Q: What does GGA-PBEsol give for randomly placed P atoms on Si sites in CoSi in P213 (3.1 per 100 lattice sites, or 6% of the Si sites)?
A: The d_min(P–P) is 2.78 Å, the shortest P–Si distance is 2.70 Å, the shortest P–Co distance is 2.24 Å, the d_min(Si–Si) is 2.67 Å, the shortest Si–Co distance is 2.28 Å and the d_min(Co–Co) is 2.60 Å.